{"formula": "defect chalcopyrite ZnGa2S4", "case": "(100) surface", "xc": "band alignment in G0W0 (on r²SCAN's bands)", "ionisation energy by G0W0 [eV]": 8.38, "electron affinity by G0W0 at the most stable face [eV]": 4.34}